Computed values

AlTe in R3m, (0001) face; r²SCAN; E_surf 0.0 J m-2
CoMnSi₂ in P2₁, (1 0 0) face; r²SCAN; E_surf 1.9 J m-2